Calculations on Cu₂ZnSnS₃Se in Cc, monoclinic ((001) in-plane biaxial strain of +3%) with PET-MAD-S 1.6 (machine-learned potential) yield an E_strained − E_unstrained of 11.84 meV/atom and a mean in-plane stress σ∥ (positive = tensile) of 3.053 GPa. With SevenNet-l3i5 (machine-learned potential), we obtain for AuRhO₂ in R-3m, rhombohedral (shear strain of +5.4% between the [1-100] and [0001] directions) an E_strained − E_unstrained of 3.799 meV/atom and a shear stress σs of 1.717 GPa. With PET-OMat-S (machine-learned potential), we obtain for PdCo₂Pt₅Ni₂ in P2/m, monoclinic (+1% [100] uniaxial strain) an E_strained − E_unstrained of 0.957 meV/atom and a uniaxial tensile stress (negative in compression) of 2.196 GPa. Calculations on TaV₅Rh₂ in P-4m2, tetragonal ((001) in-plane biaxial strain of -2%) with PBEsol yield an E_strained − E_unstrained of 17.82 meV/atom and a mean in-plane stress σ∥ (positive = tensile) of -10.48 GPa. With r2SCAN, we obtain for Tl2PdF3Br in Amm2 (+2.25% shear strain between [001] and [100]) an E_strained − E_unstrained of 0.270 meV/atom and a shear stress σs of 0.167 GPa. With PBEsol, we obtain for Co₅Pd in P4/mmm, tetragonal ((110) in-plane biaxial strain of +3%) (remark: doubtful) an E_strained − E_unstrained of 14.98 meV/atom. Calculations on Hf5Cd4Al in P4/mmm (+1.5% biaxial strain in the (001) plane) with r2SCAN (remark: doubtful) yield an E_strained − E_unstrained of 2.756 meV/atom. With PET-OMat-S (machine-learned potential), we obtain for ZrPtGe in Pnma, orthorhombic ((001) in-plane biaxial strain of -0.5%) an E_strained − E_unstrained of 0.788 meV/atom and a mean in-plane stress σ∥ (positive = tensile) of -1.465 GPa. With rSCAN, we obtain for scheelite-type potassium pertechnetate in I4₁/a, tetragonal ((001) in-plane biaxial strain of +1.6%) an E_strained − E_unstrained of 0.729 meV/atom and a mean in-plane stress σ∥ (positive = tensile) of 0.628 GPa. Calculations on ZrNb₂Ti₃Ge₂Si in Amm2, orthorhombic ((010) in-plane biaxial strain of -1.2%) with PET-OMat-S (machine-learned potential) yield an E_strained − E_unstrained of 4.061 meV/atom and a mean in-plane stress σ∥ (positive = tensile) of -3.328 GPa. With r²SCAN+D3(BJ), we obtain for monoclinic arsenic telluride (+1% [001] uniaxial strain) an E_strained − E_unstrained of 0.305 meV/atom and a uniaxial tensile stress (negative in compression) of 0.361 GPa. With SevenNet-0 (machine-learned potential), we obtain for Mn₄FeNi₃ in Pmmm, orthorhombic (+2% strain along the [010] axis, no transverse cell relaxation) an E_strained − E_unstrained of 3.393 meV/atom and a uniaxial tensile stress (negative in compression) of 4.391 GPa. Calculations on CeRu₂CP in Cmcm, orthorhombic ((001) in-plane biaxial strain of +0.75%) with PET-OMat-S (machine-learned potential) yield an E_strained − E_unstrained of 1.664 meV/atom and a mean in-plane stress σ∥ (positive = tensile) of 2.321 GPa. With r2SCAN, we obtain for tantalum diarsenide in C2/m, monoclinic ((001) in-plane biaxial strain of +2%) an E_strained − E_unstrained of 13.06 meV/atom and a mean in-plane stress σ∥ (positive = tensile) of 5.623 GPa. With SevenNet-l3i5 (machine-learned potential), we obtain for Mn₆BGe₂ in P-62m, hexagonal (+0.5% [11-20] uniaxial strain) (remark: doubtful: it relaxed to a cell whose proportions differ from the given one's by over 8%) an E_strained − E_unstrained of 0.091 meV/atom and a uniaxial tensile stress (negative in compression) of 0.539 GPa. Calculations on Bi₂InO₄F in C2/m, monoclinic ((001) in-plane biaxial strain of +0.8%) with PBEsol+D3(BJ) yield an E_strained − E_unstrained of 1.126 meV/atom and a mean in-plane stress σ∥ (positive = tensile) of 1.603 GPa. Calculations on Sc₂ZrTaN₄ in P2/m, monoclinic (+0.75% [001] uniaxial strain) with PET-OMat-S (machine-learned potential) yield an E_strained − E_unstrained of 0.667 meV/atom and a uniaxial tensile stress (negative in compression) of 2.565 GPa. Calculations on AgCu2Al in Pm (-1.2% uniaxial strain along [010]) with r2SCAN (remark: doubtful) yield an E_strained − E_unstrained of 0.484 meV/atom. With PET-OMat-S (machine-learned potential), we obtain for CrPt4Ni3 in I4/mmm (-1.2% uniaxial strain along [001]) an E_strained − E_unstrained of 0.934 meV/atom and a uniaxial tensile stress (negative in compression) of -1.829 GPa. With PET-MAD-S 1.6 (machine-learned potential), we obtain for C15 NbCo2 in Fd-3m (-3.6% uniaxial strain along [111], other dimensions held) an E_strained − E_unstrained of 20.83 meV/atom and a uniaxial tensile stress (negative in compression) of -15.74 GPa. With PET-OMat-S (machine-learned potential), we obtain for cesium manganese chloride in Pm-3m, cubic ((001) in-plane biaxial strain of -1.5%) an E_strained − E_unstrained of 2.283 meV/atom and a mean in-plane stress σ∥ (positive = tensile) of -0.907 GPa. Calculations on Ba₂Mg₂Sb₃ in C2/m, monoclinic (+0.5% [001] uniaxial strain) with PET-OMat-S (machine-learned potential) yield an E_strained − E_unstrained of 0.134 meV/atom and a uniaxial tensile stress (negative in compression) of 0.259 GPa. With PET-OMat-S (machine-learned potential), we obtain for Mo2CoPtAl8 in R3 (-4.5% biaxial strain in the (10-10) plane) an E_strained − E_unstrained of 53.87 meV/atom and a mean in-plane stress σ∥ (positive = tensile) of -11.73 GPa. With PBEsol, we obtain for rock-salt tin selenide ((111) in-plane biaxial strain of +0.75%) an E_strained − E_unstrained of 0.685 meV/atom and a mean in-plane stress σ∥ (positive = tensile) of 0.573 GPa. With PBEsol, we obtain for YAuOS in Cmme, orthorhombic ((001) in-plane biaxial strain of +1%) an E_strained − E_unstrained of 1.624 meV/atom and a mean in-plane stress σ∥ (positive = tensile) of 1.586 GPa. Calculations on InGeP in P3m1, trigonal ((0001) in-plane biaxial strain of -0.75%) with PBEsol+D3(BJ) yield an E_strained − E_unstrained of 1.326 meV/atom and a mean in-plane stress σ∥ (positive = tensile) of -1.151 GPa. With r2SCAN, we obtain for ordered Mg₀.₂Cd₀.₈O in I4/m, tetragonal (+2% [100] uniaxial strain) an E_strained − E_unstrained of 2.083 meV/atom and a uniaxial tensile stress (negative in compression) of 2.723 GPa. With GFN1-xTB (tight binding), we obtain for Ga2PAs in Cm (+1% biaxial strain in the (010) plane) an E_strained − E_unstrained of 1.773 meV/atom and a mean in-plane stress σ∥ (positive = tensile) of 1.237 GPa. Calculations on Ge₆TeSe₃S₂ in P1, triclinic ((001) in-plane biaxial strain of -1%) with SevenNet-l3i5 (machine-learned potential) yield an E_strained − E_unstrained of 0.849 meV/atom and a mean in-plane stress σ∥ (positive = tensile) of -0.566 GPa. Calculations on Hf₃Ti₃CoSeS in P-6, hexagonal ((0001) in-plane biaxial strain of -1.6%) with HSE06 (remark: doubtful) yield an E_strained − E_unstrained of 6.594 meV/atom. Calculations on K₂CuAuCl₆ in I4/mmm, tetragonal (ε_biax = +1.5% in the (001) plane, all other strains zero) with PBEsol yield an E_strained − E_unstrained of 1.381 meV/atom and a mean in-plane stress σ∥ (positive = tensile) of 0.855 GPa. With PET-OMat-S (machine-learned potential), we obtain for TaOsAgO6 in P312 (+2% biaxial strain in the (0001) plane) an E_strained − E_unstrained of 7.820 meV/atom and a mean in-plane stress σ∥ (positive = tensile) of 4.771 GPa.